First-principles data

gaseous Ir(C5Me5)(C2H4) (name: (ethylene)(pentamethylcyclopentadienyl)iridium) was studied in binary-encounter-Bethe (BEB) theory on G0W0 levels//ωB97X-D3(BJ) (remark: not checked against measurements), where its rate coefficient for ionization by electron impact (Maxwell–Boltzmann distribution, k_BT_e = 2 eV) equals 3e-15 m³/s, its rate coefficient for ionization by electron impact (Maxwell–Boltzmann distribution, k_BT_e = 3 eV) equals 1.6e-14 m³/s, its rate coefficient for ionization by electron impact (Maxwell–Boltzmann distribution, k_BT_e = 5 eV) equals 7.8e-14 m³/s and its rate coefficient for ionization by electron impact (Maxwell–Boltzmann distribution, k_BT_e = 10 eV) equals 3.4e-13 m³/s.

MgZnO2 (Pmc21) with Mo on 6.25% of the Mg sites (1.3×10²¹ cm⁻³) (ordered alloy, periodic array of neutral dopants, at the undoped r2SCAN lattice, third-lowest competing form, site symmetry m) was studied in DFT (r2SCAN) (remark: not checked against measurements), where its relative energy with respect to the preferred configuration with site symmetry 1 equals 0.30 eV, its average Mo nearest-neighbor distance equals 2.035 Å, its shortest bond length around Mo equals 1.942 Å, its longest bond distance from Mo to its first coordination shell equals 2.142 Å, its distance of Mo from the ideal lattice position equals 0.35 Å and its magnetic moment per dopant atom equals 1.01 Bohr magnetons.